Ru(10-13) GB with S_Ru at the expanded site
functional: r2SCAN (our DFT code, on a learned potential's structure)
area-specific resistance: 0.5989 fΩ m²

O/Ir(111) (ε = -4.9%)
functional: PET-MAD (a learned potential)
O adsorption energy at 1/4 ML coverage: -2.60 eV
oxygen adsorption energy for the coverage step from 1/4 to 1/2 ML: -2.12 eV
ΔE_ads(O, 1/2 → 1 ML): -0.368 eV
ν_⊥(O) at 1/4 ML: 569 cm-1

a Σ13(134) grain boundary in Cu with C in hole 1 and C for its tight atom
functional: r2SCAN (our DFT code, on a learned potential's structure, mesh ang: 48)
GB segregation energy E_seg per defect: -1.35 eV
grain boundary energy (GBE): -0.375 J/m2

P migration along Si³⁺–O–Si⁴⁺ in model C of the Si(110)/SiO2 interface (across site 5, Si–O–Si bond angle 132°)
functional: HSE06 (CP2K, on a learned potential's structure)
hop reaction energy (E_FS − E_IS): 0.203 eV
migration barrier E_m: 1.70 eV

Si hopping along O-Si⁴⁺-O at a Si(110)/SiO2 interface, model A (around 8: Si-O-Si 129° and 153°) at +1.1% strain
functional: r2SCAN (VASP, on a learned potential's structure)
formation energy (reference: atom in c-Si): 3.69 eV
hop reaction energy (E_FS − E_IS): -0.119 eV

B-doped a-Ni0.50Si0.50/Si contact (sample 1, dopant on Si site 1 in plane 3, with 4 Si neighbors)
functional: a tunnelling model on HSE06 with spin–orbit coupling
log₁₀ of the contact resistance-area product in Ω·cm²: -9.26

substitutional B on Si site 1 (2 Ge and 2 Si neighbors) in layer 4 of the a-Ti0.50(Si,Ge)0.50/Si0.5Ge0.5 interface (sample 14)
functional: a tunnelling model on r2SCAN (VASP, relaxed, k points: 6)
log₁₀ of the contact resistance-area product in Ω·cm²: -9.41

selenium dopant occupying germanium site 1 in atomic plane 1, surrounded by 1 Ti, 2 Ge and 2 Si atoms, in sample 4 of the interface between Si0.5Ge0.5 and amorphous Ti0.33(Si,Ge)0.67
functional: PET-MAD (a learned potential, unrelaxed)
segregation energy with respect to a bulk site: -1.22 eV

sulfur migrating along the Si(0)-Si(III)-O linkage at the interface between (111) silicon and SiO2 (model E, entry 33, 2.43 Å Si-Si bond, 131° Si-O-Si bridge angle)
functional: r2SCAN (VASP, relaxed)
formation energy (reference: atom in c-Si): -2.75 eV
migration barrier E_m: 4.60 eV

amorphous SiO2 (structure E) with Li moving from O via Si⁴⁺ to O-site P (around site 19, Si-O-Si bridge angles 120° and 133°)
functional: PET-MAD (a learned potential)
hop reaction energy (E_FS − E_IS): 0.335 eV
migration barrier E_m: 0.465 eV

Σ3 twist (110) grain boundary in Cu, second form, with its tight atom taken out
functional: LDA (SIESTA, on a learned potential's structure, single-ζ)
area-specific resistance: 0.2366 fΩ m²

O hopping along Si¹⁺-CH2(for O)-Si³⁺ at a Si(001)/SiO2 interface, model B (across 31: Si-O-Si 167°) at +7.0% strain
functional: HSE06 (VASP, on relaxed structures)
hop reaction energy (E_FS − E_IS): -0.377 eV
migration barrier E_m: 3.03 eV

Be hopping along Si⁰-Si²⁺-O at a Si(001)/SiO2 interface, model A (entry 4: Si-Si 2.37 Å, Si-O-Si 126°)
functional: PET-MAD (a learned potential)
hop reaction energy (E_FS − E_IS): -1.54 eV
migration barrier E_m: 0.419 eV

oxygen adsorbed on a single atomic layer of iron on titanium (0001) subjected to +3% strain
functional: PET-MAD (a learned potential)
O adsorption energy at 1/4 ML coverage: -5.57 eV
oxygen adsorption energy for the coverage step from 1/4 to 1/2 ML: -4.98 eV
ΔE_ads(O, 1/2 → 1 ML): -3.59 eV
ν_⊥(O) at 1/4 ML: 347 cm-1

amorphous Ni0.50(Si,Ge)0.50 contact on Si0.5Ge0.5 (sample 4) with P in place of the plane-2 Si atom at site 4 (adjacent to 1 Ni, 2 Ge and 2 Si)
functional: a tunnelling model on HSE06 with spin–orbit coupling
log₁₀ of the contact resistance-area product in Ω·cm²: -8.78

insertion reaction of GaF with the H3Si–SiH3 σ bond
functional: ωB97M-V (Psi4)
Δ_rE: 5.02 kJ mol⁻¹
E_T − E_S of the attacking species: 406.72 kJ mol⁻¹

substitutional C on Si site 1 (1 Ge and 3 Si neighbors) in layer 4 of the a-Ti0.33(Si,Ge)0.67/Si0.5Ge0.5 interface (sample 4)
functional: r2SCAN (VASP, relaxed)
segregation energy with respect to a bulk site: 0.108 eV
change in electron Schottky barrier height: 0.0334 eV
volume increase due to the dopant: -14.0 Å3

Σ11(113) GB in Ir with substitutional S at the compressed site (3× supercell)
functional: PET-MAD (a learned potential)
GB segregation energy E_seg per defect: -0.253 eV
excess volume: 0.559 Å

O/Zr(0001) (ε = -2%)
functional: r2SCAN (VASP, free layers: 2, k points: 12, layers: 4)
O adsorption energy at 1/4 ML coverage: -6.19 eV
oxygen adsorption energy for the coverage step from 1/4 to 1/2 ML: -6.03 eV
ΔE_ads(O, 1/2 → 1 ML): -5.30 eV
work function change at 1/4 ML: -0.20 eV
ν_⊥(O) at 1/4 ML: 429 cm-1

oxygen adsorbed on a single atomic layer of ruthenium on iridium (111) subjected to +7% strain
functional: the mean of r2SCAN and BEEF-vdW
O adsorption energy at 1/4 ML coverage: -3.33 eV
oxygen adsorption energy for the coverage step from 1/4 to 1/2 ML: -2.57 eV
work function change at 1/4 ML: 0.26 eV
ν_⊥(O) at 1/4 ML: 415 cm-1
layer inversion energy for the two outermost layers under adsorbed oxygen: 0.19 eV per atom

substitutional In on Si site 1 (1 Ti and 4 Si neighbours) in plane 1 of the a-Ti0.50Si0.50/Si contact (wide sample 10)
functional: a tunnelling model on HSE06 (VASP, unrelaxed)
log₁₀ of the contact resistance-area product in Ω·cm²: -8.72

O2 on a Ru monolayer on Re(0001) with 3/4 ML of preadsorbed O
functional: HSE06 (our DFT code)
energy barrier for O2 dissociation: 0.80 eV
dissociative ΔE_ads of O2: -3.33 eV
surface work function φ prior to O2 adsorption: 6.65 eV

O hopping along Ge(for Si⁴⁺)-BH(for O)-Si⁴⁺ in amorphous SiO2, model A (across 48: Si-O-Si 174°) at +2.0% strain
functional: PET-MAD (a learned potential)
formation energy (reference: atom in c-Si): 0.483 eV
hop reaction energy (E_FS − E_IS): -1.26 eV

oxygen on a monolayer of Ir on V on Ru(0001) at +2.5% strain
functional: PET-MAD (a learned potential)
O adsorption energy at 1/4 ML coverage: -2.10 eV
oxygen adsorption energy for the coverage step from 1/4 to 1/2 ML: -1.81 eV
ΔE_ads(O, 1/2 → 1 ML): -0.692 eV
ν_⊥(O) at 1/4 ML: 470 cm-1

a-Ti0.50(Si,Ge)0.50/Si0.5Ge0.5 interface (sample 17) with P in a cavity of the amorphous film (site 1, no adjacent atoms)
functional: PET-MAD (a learned potential, unrelaxed)
segregation energy with respect to a bulk site: 1.72 eV

substitutional In on Si site 2 (2 Ge and 2 Si neighbors) in layer 4 of the a-Ni0.50(Si,Ge)0.50/Si0.5Ge0.5 interface (sample 3)
functional: r2SCAN (VASP, relaxed, spin orbit: False)
segregation energy with respect to a bulk site: -0.354 eV
change in electron Schottky barrier height: 0.285 eV
volume increase due to the dopant: 8.15 Å3

InH + H3CH2Si–Cl insertion reaction
functional: OrbMol (a learned potential, on PBE0 structures)
barrier to insertion: 84.01 kJ mol⁻¹
Δ_rE: -53.29 kJ mol⁻¹

Ru (11-23) grain boundary
functional: r2SCAN (our DFT code, on a learned potential's structure, lead ang: 30)
area-specific resistance: 0.6168 fΩ m²

Si migration along C–O–Si⁴⁺ at the Si(001)/SiO2 interface under +5.0% strain (C substituting for Si³⁺, model A, crossing 4, ∠Si–O–Si = 131°)
functional: PET-MAD (a learned potential)
formation energy (reference: atom in c-Si): 2.32 eV
hop reaction energy (E_FS − E_IS): 1.51 eV

carbon hopping along O-Si⁴⁺-O at the +2.0%-strained Si(001)/SiO2 interface (model A, around site 31, Si-O-Si bond angles of 161° and 148°)
functional: PET-MAD (a learned potential)
hop reaction energy (E_FS − E_IS): -0.608 eV
migration barrier E_m: 1.70 eV

Σ11(113) CSL boundary in Rh with H occupying interstice 1 in a 2-fold enlarged cell
functional: r2SCAN (VASP, on a learned potential's structure, mesh ang: 32)
GB segregation energy E_seg per defect: -0.164 eV
grain boundary energy (GBE): 0.39 J/m2

H2FSi–OH + 2 HF
functional: OrbMol (a learned potential, on PBE0 structures)
reaction barrier height ΔE‡: -0.217 eV
energy of reaction: -0.387 eV